First-principles data

- AlN (aluminium nitride), H–Ge complex (H_{i}–Ge_{Al}), charge +1, spin 1/2, about Cs symmetry, nucleus: Al with 4 N at 1.87 to 1.92 Å, 4.04 Å from the atom with the most spin, mean of 2 alike: r²SCAN on HSE06 geometries (remark: this charge is never the stable one) ²⁷Al CQ 3.73 MHz, Voronoi spin population of the atom 0.008 electrons
- corundum (aluminum(III) oxide), Tc substitutional on Al (Tc_{Al}), charge -1, spin 1/2, about C3 symmetry, nucleus: Al with 6 O at 1.85 to 2.00 Å, 3.54 Å from the atom with the most spin, mean of 3 alike: HSE06 ²⁷Al CQ -6.02 MHz, ηQ 0.29, Voronoi spin population of the atom 0.001 electrons, local p-channel spin population (PAW-sphere projection) 0.001 electrons